Calculated properties

SiSb$_4$Se$_7$ (P$\bar{3}$m1) by rev-vdW-DF2 -> elastic stiffness c44 28.28 GPa, polycrystalline Poisson's ratio ν (Hill average) 0.228
SnO2 (Fd-3m) by rSCAN -> E$_{form}$ -1.65 eV/atom; vs experimental value: SnO2 (tetragonal, P42/mnm): formation enthalpy = -580.7 kJ/mol (298 K)
InSeBr (P2$_1$/m) by r2SCAN+D3(BJ) -> orientationally averaged effective hole mass (harmonic average) 1.071 m_e, ΔE relative to P63mc 9.43 meV per atom
GeC (P$\bar{6}$m2) by MS2 (remark: doubtful: it includes the strain energy of another functional's geometry) -> E$_{form}$ 1.59 eV/atom
Nb$_2$WTiO$_8$ (Cmmm) by PBEsol -> Θ$_D$ (elastic) 580.7 K
LaHgPb (P63mc) by PBEsol -> K$_0$ 55 GPa
HfZrS$_3$Se (Cm) by rev-vdW-DF2 (remark: doubtful) -> conduction-band effective mass 0.56 m_e
Ag2ReF6 (P-3m1) by LDA -> total magnetic moment per atom 0.33 μB per atom
Hg$_2$Cd$_3$S$_3$Te$_2$ (R3m) by HSE06 -> computed band-gap energy 0.00 eV
Sc$_4$BiS$_3$ (I4/mmm) by MACE-MPA-0 (machine-learned potential) -> E$_{form}$ -1.43 eV/atom
Ag$_4$ScGaB$_2$S$_8$ (C2) by AM05 -> computed band-gap energy 1.71 eV
CrMo$_2$Mn$_6$Si$_3$ (C2/m) by SevenNet-l3i5 (machine-learned potential) -> E$_{form}$ -0.27 eV/atom
elpasolite Cs$_2$KInF$_6$ by HSE06 -> computed band-gap energy 7.79 eV
W2MoS2Se2Te2 (P3m1) by LDA (remark: doubtful: it includes the strain energy of another functional's geometry) -> E$_{form}$ -0.59 eV/atom
C$_{12}$H$_{30}$I$_4$N$_2$ (C2/m), under an applied pressure of 3 GPa by WC (remark: doubtful) -> orientationally averaged effective hole mass (harmonic average) 2.825 m_e
RbLiGeF$_6$ (P312) by PET-MAD-S 1.6 (machine-learned potential) -> Hill-averaged shear modulus G$_H$ 15.17 GPa, VRH-averaged elastic modulus E 39.17 GPa, elastic stiffness c11 53.34 GPa, elastic stiffness c12 20.59 GPa, elastic stiffness c13 19.45 GPa, elastic stiffness c33 55.72 GPa
Nb$_7$Ni (R$\bar{3}$m), -1% [11$\bar{2}$0] uniaxial strain by PBEsol -> N(E) within ~0.4 eV of E$_F$ 0.977 states/eV per atom, ΔE vs. the undeformed cell 0.667 meV per atom, uniaxial tensile stress (negative in compression) -1.432 GPa
Mn$_2$FePt$_9$ (P$\bar{3}$m1) by PET-OMat-S (machine-learned potential) -> Hill-averaged shear modulus G$_H$ 76.15 GPa, VRH-averaged elastic modulus E 202.3 GPa, elastic stiffness c11 315.8 GPa, elastic stiffness c12 145.7 GPa, elastic stiffness c13 128.1 GPa, elastic stiffness c33 332.6 GPa
SrAuAs (P$\bar{6}$m2) by PET-OMAD-S (machine-learned potential) -> E$_{form}$ -0.89 eV/atom
monoclinic Al2BGaInP5 (Cm, No. 8) by vdW-DF2 -> conduction-band effective mass 0.38 m_e
Li2BaCrO4 (I-42m), spins up-down-up-down by PBEsol+U -> largest local spin magnetic moment μ$_{spin}$ 1.536 μB, total energy with respect to the solution started from parallel spins -0.259 meV per Cr atom
CuBC4N4 (P-43m) by r²SCAN (remark: doubtful) -> orientationally averaged effective hole mass (harmonic average) 3.894 m_e
Nb$_8$Cr (I4/mmm) by GFN1-xTB (tight binding) -> K$_0$ 107 GPa
VPt$_3$ (Pmmn) by r²SCAN -> speed of sound (shear waves, polycrystal) 2.145 km s⁻¹, Θ$_D$ (elastic) 294.2 K